DFT results

## cubic Mo (Im-3m), substitutional-interstitial Cu-N pair (Cu on the Mo site), 108-site cell, d_pair = 3.52 Å, 2 host neighbors in common, CN(N–Mo) = 6
r2SCAN results
remark: not checked against measurements; the interaction reaches far, so further shells and periodic images may matter
binding energy (positive for attraction): 0.232 eV

## one Ca atom on free-standing monolayer 1T-PtSe2 with one Se vacancy in the upper face
RPBE on r2SCAN+rVV10 geometries results
remark: the same calculation in r2SCAN+rVV10 missed its lab check
Eb at the lowest-energy site, relative to the free atom (positive = bound): 3.19 eV
transition-state energy for penetration relative to the free atom: -1.46 eV
energy change from an adatom on the pristine sheet to the most stable site: -1.30 eV
ETS for penetration vs. adatom on the pristine sheet: 0.44 eV

## cubic Rh (Fm-3m), interstitial C paired with interstitial H, supercell size: 108 sites
r2SCAN results
remark: not checked against measurements
maximum binding energy among the configurations examined (attraction positive): -0.014 eV

## Nb (Im-3m), H-N pair (interstitial H and interstitial N), 108-site supercell, 3.31 Å apart, sharing 1 host neighbour, H beside 4 Nb, N beside 6 Nb
r2SCAN results
remark: not checked against measurements; the interaction reaches far, so further shells and periodic images may matter
binding energy (positive for attraction): -0.124 eV

## hexagonal Ru (P6_3/mmc), Al_Ru–P_Ru defect pair, supercell of 96 sites, relaxed pair distance 5.00 Å, unrelaxed 5.06 Å, 1 shared host neighbour
r2SCAN results
remark: this method missed its lab check on indium's pairs in Cu and Ag; the interaction reaches far, so further shells and periodic images may matter
binding energy (positive for attraction): 0.099 eV

## cubic Al (Fm-3m), substitutional-interstitial Ru-O pair (Ru on the Al site), supercell of 108 sites, pair distance 4.35 Å, 1 shared host neighbour, O with 4 neighbouring Al
RPBE on rescaled r2SCAN geometries results
remark: not checked against measurements; may not be converged with the k-mesh
binding energy (positive for attraction): -0.012 eV

## Cu (Fm-3m), Ni-H pair (Ni on Cu's site and interstitial H), 108-site supercell, 3.99 Å apart, sharing 1 host neighbour, H beside 6 Cu
r2SCAN results
remark: not checked against measurements
binding energy (positive for attraction): 0.009 eV

## single Mn adatom on free-standing pristine monolayer h-BN under 6% biaxial tensile strain
RPBE on r2SCAN+rVV10 geometries results
remark: the same calculation in r2SCAN+rVV10 missed its lab check
Eb at the lowest-energy site, relative to the free atom (positive = bound): -0.08 eV
transition-state energy for penetration relative to the free atom: 3.55 eV

## one B atom on free-standing monolayer h-BN with a four-atom hole (one B and its three neighbours)
rev-vdW-DF2 on r2SCAN+rVV10 geometries results
remark: barely checked against measurements
binding energy Eb at the lowest-energy site (with respect to the isolated atom, positive for binding): 3.72 eV
deepest-site energy with respect to the adsorbed atom on the undefected layer: -3.06 eV

## single Se atom on free-standing h-BN (monolayer), four-atom vacancy of one N and its three neighbours, 6 rim atoms → O
RPBE-D3(0) on r2SCAN+rVV10 geometries results
remark: barely checked against measurements; a site away from the opening is lower
binding energy Eb at the lowest-energy site (with respect to the isolated atom, positive for binding): 0.22 eV
deepest-site energy with respect to the adsorbed atom on the undefected layer: 0.18 eV

## one P guest atom on free-standing monolayer 1H-MoS2 with a top-and-bottom pair of V_S (closest possible)
RPBE-D3(0) on r2SCAN+rVV10 geometries results
remark: barely checked against measurements
binding energy Eb at the lowest-energy site (with respect to the isolated atom, positive for binding): 4.31 eV
deepest-site energy with respect to the adsorbed atom on the undefected layer: -3.45 eV

## cubic Al1 Ru1 (Pm-3m), interstitial C paired with interstitial O, CsCl structure type, 108 lattice sites, pair separation 4.21 Å, no common host nearest neighbours, C with 2 Al and 4 Ru nearest neighbours, O with 2 Al and 2 Ru
r2SCAN results
remark: not checked against measurements
binding energy (positive for attraction): -0.011 eV

## lone cesium atom on a free-standing one-layer InSe membrane with one missing Se atom in the top face
r2SCAN+rVV10 results
remark: this method missed its lab check
Eb at the lowest-energy site, relative to the free atom (positive = bound): 2.71 eV
energy relative to bulk Cs at its deepest site: -1.93 eV
energy change from an adatom on the pristine sheet to the most stable site: -0.82 eV

## orthorhombic Ni1 Si1 (Pnma), defect complex of Al_Si with off-centre N_Ni, MnP structure type, 96-site cell, separated by 1.90 Å (2.26 Å between the unrelaxed lattice sites), 1 common host neighbour(s), N with 2 Si and 1 Ni neighbours
r2SCAN results
remark: not checked against measurements; may include binding to the vacancy beside N; the interaction reaches far, so further shells and periodic images may matter
binding energy (positive for attraction): 0.412 eV

## one Ca atom on free-standing monolayer 1H-MoTe2 with one Te vacancy in the upper face
r2SCAN+rVV10 results
remark: this method missed its lab check
Eb at the lowest-energy site, relative to the free atom (positive = bound): 4.05 eV
transition-state energy for penetration relative to the free atom: -0.07 eV
energy relative to bulk Ca at its deepest site: -1.81 eV
energy change on moving one Ca atom from the bulk to the transition state for crossing the sheet: 2.17 eV
energy change from an adatom on the pristine sheet to the most stable site: -2.65 eV
ETS for penetration vs. adatom on the pristine sheet: 1.33 eV

## single Sr atom on freestanding 1H-phase NbS2 monolayer with two S vacancies on opposite faces at nearest sites
r2SCAN+rVV10 on rev-vdW-DF2 geometries results
remark: this method missed its lab check; noisy, as this method makes the sheet falsely magnetic; a lower state that displaces an atom of the sheet isn't counted; a site away from the opening is lower
Eb at the lowest-energy site, relative to the free atom (positive = bound): 5.18 eV
energy change from an adatom on the pristine sheet to the most stable site: 0.14 eV